First-principles data

Y4RuNi3 (I4/mmm), I4/mmm order with 42% unlike pairs; OFR2 (remark: doubtful: it includes the strain energy of another functional's geometry); ΔEf -0.34 eV/atom
monoclinic Sn₄Si₉C (Cm), +0.8% uniaxial strain along [001]; DFT-HSE06; mean atomic volume 21.7 Å3/atom
monoclinic ordered Al₂Te₀.₅Se₂.₅ (C2); DFT-HSE06; calculated bandgap 1.67 eV
orthorhombic lithium tantalate (Pnma); DFT-r2SCAN; calculated direct gap Eg,dir 3.089 eV; vs measured: LiTaO3 (R3c): smallest direct gap = 4.9 eV (298 K)
rhombohedral Hf₂Zr₂CN₃ (R3̄m); DFT-r2SCAN; mean atomic volume 12.0 Å3/atom
monoclinic CH₆N₄O₄ (P2₁/c), at 6 GPa; r²SCAN+D3(BJ) (remark: doubtful); hole effective mass mh* harmonically averaged over directions 2.096 m0
triclinic C₂H₆N₁₀O₂ (P1̄); HSE06+D3 (remark: doubtful); hole effective mass mh* harmonically averaged over directions 4.043 m0
CrRh2Te4 (C2/m), -1% biaxial strain in the (100) plane; BEEF-vdW; total magnetic moment per atom 0.45 μB per atom
orthorhombic silver indium telluride (Pmc2₁); DFT-PBEsol; reflectance (589 nm) 34.49 %; refractive index n (λ = 589 nm) 3.648; imaginary refractive index (589 nm) 0.820; refractive index n (λ = 193 nm) 1.192; imaginary refractive index (193 nm) 2.010; vs measured: AgInTe2 (chalcopyrite, I-42d): refractive index = 3.4
tetragonal Au₃Pt₄Si (P4/mmm), at 9 GPa; DFT-PBEsol; mean atomic volume 14.9 Å3/atom
hexagonal BaPdO₃ (P6₃mc); DFT-PBEsol (remark: without LO-TO splitting); maximum zone-center phonon frequency (no LO-TO splitting) 601 cm^-1
tetragonal zinc aluminate (P4̄2m); PBEsol+SOC; calculated direct gap Eg,dir 3.136 eV
tetragonal Ba₂TcSe₄ (I4/mmm), +2.4% biaxial strain in the (100) plane, other dimensions held; vdW-DF-cx; calculated bandgap 0.00 eV
tetragonal Ca₂Ir₄ZnSn₃ (P4̄m2); DFT-r2SCAN; bulk modulus B0 122 GPa
monoclinic BaZrPbO₅ (C2/c); DFT-r2SCAN; hole effective mass mh* harmonically averaged over directions 0.746 m0
orthorhombic BaSrAu₂Sn (Imm2), Imm2 order with 47% unlike pairs; DFT-PBEsol; density of states N(E) averaged over approximately EF ± 0.4 eV 0.399 states/eV per atom; ΔE relative to the Imm2 ordered structure (100% unlike pairs) -4.230 meV per atom